| formula | case | functional | remark | result |
|---|---|---|---|---|
| SiH₄* dissociation to SiH₃* + H* on Cl/Rh(211) with 5.6 Cl atoms/nm² | 1.07 nm² of surface per periodic cell | harmonic transition-state theory on rev-vdW-DF2 | this method missed its lab check on clean surfaces' barriers; any barrier to entering the layer is left out; no saddle, as the path falls straight to the products | log10 of the probability of reaction per impinging gas molecule at 300 °C, provided the layer does not block it -0.9 |
| reaction Co(acac)3* → Co(acac)2* + acac* on Co/Si-terminated CoSi(100) precovered with 2.6 CH3 per nm² | 1.56 nm² cell, acac: acetylacetonate | harmonic transition-state theory on r²SCAN+rVV10//rev-vdW-DF2 | the same calculation in rev-vdW-DF2 missed its lab check on clean surfaces' barriers; the surface itself rearranges; any barrier to entering the layer is left out; DFT didn't follow the whole path; an earlier saddle may be higher; the slab's lower magnetic state isn't used; may be too fast, as any rise to the separated fragments isn't counted | log10 of the probability of reaction per impinging gas molecule at 300 °C, provided the layer does not block it -3.3 |
| reaction Ir(EtCp)(cod)* → Ir(cyclo[CCH2CH2CHCHCH2CH2CH])(EtCp)* + H* on Ir(111) precovered with 5.6 CO per nm² | 1.61 nm² cell, cod: 1,5-cyclooctadiene | harmonic transition-state theory on r²SCAN+rVV10//rev-vdW-DF2 | the same calculation in rev-vdW-DF2 missed its lab check on clean surfaces' barriers; the barrier may be too high, as the path starts above the reactants' lowest state; any barrier to entering the layer is left out; may be too fast, as any rise to the separated fragments isn't counted | log10 of the probability of reaction per impinging gas molecule at 300 °C, provided the layer does not block it 0.0 |
| dissociation of adsorbed Si₃H₈ into adsorbed SiH₃SiH₂ and SiH₃ on the Si-terminated (111) surface of C54 TiSi₂ carrying 4.4 CH₃CH(CH₃)O per nm² | 1.36 nm² of surface per periodic cell | harmonic transition-state theory on r²SCAN+rVV10//rev-vdW-DF2 | the same calculation in rev-vdW-DF2 missed its lab check on clean surfaces' barriers; the layer has a lower arrangement that the search missed; the saddle has no imaginary mode on a rigid slab; the surface itself rearranges; counts from the reactant's rearranged layer; the top may be too high, as its layer is in a higher form than the reactant's; the search may have missed a lower arrangement of the layer | log10 of the probability of reaction per impinging gas molecule at 300 °C, provided the layer does not block it -24.5 |
| SiCl₂* → SiCl* + Cl* on Si-terminated Mo₃Si(110) with 4.4 Cl nm⁻² preadsorbed | 1.35 nm² of surface per periodic cell | harmonic transition-state theory on RPBE//rev-vdW-DF2 | any barrier to entering the layer is left out | log10 of the probability of reaction per impinging gas molecule at 300 °C, provided the layer does not block it 0.0 |
| the reaction NiCp(NO)* → Ni(cyclo[CCHCHCHCH])(NO)* + H* on Ni/Si-terminated NiSi(111) precovered with 5.2 CH3 per nm² | 1.16 nm² cell | harmonic transition-state theory on r²SCAN+rVV10//rev-vdW-DF2 | the same calculation in rev-vdW-DF2 missed its lab check on clean surfaces' barriers; the barrier may be too high, as the path starts above the reactants' lowest state; the layer rearranges into a higher form than its reference, and a lower one may exist; may be too fast, as any rise to the separated fragments isn't counted | log10 of the probability of reaction per impinging gas molecule at 300 °C, provided the layer does not block it -10.5 |
| reaction TiCpCl3* → TiCpCl2* + Cl* on Al-terminated Al3Ti(110) precovered with 17.1 H per nm² | 1.4 nm² of surface per periodic cell | harmonic transition-state theory on RPBE//rev-vdW-DF2 | the layer rearranges into a higher form than its reference, and a lower one may exist; the search may have missed a lower arrangement of the layer; any barrier to entering the layer is left out; may be too fast, as any rise to the separated fragments isn't counted | log10 of the probability of reaction per impinging gas molecule at 300 °C, provided the layer does not block it -9.1 |
| the reaction NH3* → NH2* + H* on Mo(321) precovered with 7.2 Cl per nm² | 1.11 nm² cell | harmonic transition-state theory on RPBE//rev-vdW-DF2 | any barrier to entering the layer is left out | log10 of the probability of reaction per impinging gas molecule at 300 °C, provided the layer does not block it -7.7 |
| SiCl₄* → SiCl₃* + Cl* on Ta-precovered, Si-terminated TaSi₂(10-12) (17.7 Ta/nm²) | 1.53 nm² of surface per periodic cell | harmonic transition-state theory on r²SCAN+rVV10//rev-vdW-DF2 | the same calculation in rev-vdW-DF2 missed its lab check on clean surfaces' barriers; the layer has a lower arrangement that the search missed; the surface itself rearranges; the path may rise further; only an estimate, as no saddle converged; may be too fast, as any rise to the separated fragments isn't counted; further bonds break past the saddle | log10 of the reaction probability per gas-surface collision at 300 °C 0.0 |
| reaction Ni(acac)2* → Ni(CH3C(O)CC(CH3)O)(acac)* + H* on Al/Ni-terminated NiAl(110) precovered with 3.0 C2H5 per nm² | 1.64 nm² cell, acac: acetylacetonate | harmonic transition-state theory on RPBE//rev-vdW-DF2 | any barrier to entering the layer is left out; may be too fast, as any rise to the separated fragments isn't counted | log10 of the probability of reaction per impinging gas molecule at 300 °C, provided the layer does not block it -31.1 |
| N₂H₄* decomposition to NH₂NH* and H* on the (10-15) face of ruthenium carrying 1.8 acetylacetonate groups per square nanometer | 1.69 nm² cell, acac: acetylacetonate | harmonic transition-state theory on RPBE//rev-vdW-DF2 | any barrier to entering the layer is left out | log10 of the probability of reaction per impinging gas molecule at 300 °C, provided the layer does not block it -1.4 |
| reaction Cu(hfac)(cod)* → Cu(CF3C(O)CC(CF3)O)(cod)* + H* on Al-terminated θ-CuAl2(001) precovered with 1.6 hfac per nm² | 1.83 nm² cell, cod: 1,5-cyclooctadiene, hfac: hexafluoroacetylacetonate | harmonic transition-state theory on rev-vdW-DF2 | this method missed its lab check on clean surfaces' barriers; the surface itself rearranges; the layer rearranges into a higher form than its reference, and a lower one may exist; may be too fast, as any rise to the separated fragments isn't counted | log10 of the probability of reaction per impinging gas molecule at 300 °C, provided the layer does not block it -2.6 |
| SiHCl₂–H bond-breaking step SiH₂Cl₂* → SiHCl₂* + H* on Si-terminated CoSi₂(111) with 3.4 acac nm⁻² preadsorbed | 1.49 nm² cell, acac: acetylacetonate | harmonic transition-state theory on RPBE//rev-vdW-DF2 | the layer has a lower arrangement that the search missed; the surface itself rearranges; counts from the reactant's rearranged layer; the top may be too high, as its layer is in a higher form than the reactant's | log10 of the probability of reaction per impinging gas molecule at 300 °C, provided the layer does not block it -23.6 |
| SiF₃N(CH₃)₂* → SiF₂N(CH₃)₂* + F* on the Si-terminated tetragonal WSi₂(112) surface | - | harmonic transition-state theory on r²SCAN+rVV10//rev-vdW-DF2 | the same calculation in rev-vdW-DF2 missed its lab check on barriers; the saddle has no imaginary mode on a rigid slab | log10 of the reaction probability per gas-surface collision at 300 °C -2.5 |
| reaction AlH3(N(CH3)3)* → AlH3* + N(CH3)3* on Al/Sc-terminated Al3Sc(111) precovered with 3.0 (Cp) per nm² | 2.03 nm² of surface per periodic cell | harmonic transition-state theory on r²SCAN+rVV10//rev-vdW-DF2 | the same calculation in rev-vdW-DF2 missed its lab check on clean surfaces' barriers; may include a further rebuilding of the surface; no saddle was found on the path; may be too fast, as any rise to the separated fragments isn't counted | log10 of the probability of reaction per impinging gas molecule at 300 °C, provided the layer does not block it 0.0 |
| the reaction Si2H6* → SiH3SiH2* + H* on Ni-terminated δ-Ni2Si(100) (axes b < a < c) precovered with 5.7 Cl per nm² | 1.05 nm² cell | harmonic transition-state theory on RPBE//rev-vdW-DF2 | the barrier may be too high, as the path starts above the reactants' lowest state; the saddle has no imaginary mode on a rigid slab | log10 of the probability of reaction per impinging gas molecule at 300 °C, provided the layer does not block it -7.9 |
| the reaction AlCl3* → AlCl2* + Cl* on Al-terminated RuAl(100) precovered with 2.5 acac per nm² | 1.61 nm² cell, acac: acetylacetonate | harmonic transition-state theory on RPBE//rev-vdW-DF2 | the saddle has no imaginary mode on a rigid slab; any barrier to entering the layer is left out; may be too fast, as any rise to the separated fragments isn't counted | log10 of the probability of reaction per impinging gas molecule at 300 °C, provided the layer does not block it -2.6 |
| the reaction Mo((CH3)3CN)2(N(CH3)2)2* → Mo((CH3)3CN)2(CH3NCH2)(N(CH3)2)* + H* on Si-terminated tetragonal MoSi2(112) precovered with 19.4 Mo per nm² | 1.65 nm² cell | harmonic transition-state theory on r²SCAN+rVV10//rev-vdW-DF2 | the same calculation in rev-vdW-DF2 missed its lab check on clean surfaces' barriers; only an estimate, as no saddle converged; may be too fast, as any rise to the separated fragments isn't counted | log10 of the reaction probability per gas-surface collision at 300 °C 0.0 |
| reaction AlH3(N(CH3)3)* → AlH3* + N(CH3)3* on Al-terminated Al3Ta(110) precovered with 17.9 Ta per nm² | 1.4 nm² of surface per periodic cell | harmonic transition-state theory on RPBE//rev-vdW-DF2 | may be too fast, as any rise to the separated fragments isn't counted; further bonds break past the saddle | log10 of the reaction probability per gas-surface collision at 300 °C 0.0 |
| reaction HCl* → Cl* + H* on Ru/Si-terminated CsCl-type RuSi(110) precovered with 8.2 Cl per nm² | 0.97 nm² of surface per periodic cell | harmonic transition-state theory on RPBE//rev-vdW-DF2 | the layer has a lower arrangement that the search missed; the surface itself rearranges; the layer rearranges into a higher form than its reference, and a lower one may exist; the search may have missed a lower arrangement of the layer | log10 of the probability of reaction per impinging gas molecule at 300 °C, provided the layer does not block it -12.5 |